Simulation summary

According to the study of a defect (r²SCAN+rVV10, against HSE06's band edges), Li<sub>Ag</sub> in Ag<sub>2</sub>HgGeTe<sub>2</sub>Se<sub>2</sub> in No. 5 has a defect's formation energy in mid-gap, under the growth that favours it of 0.10 eV.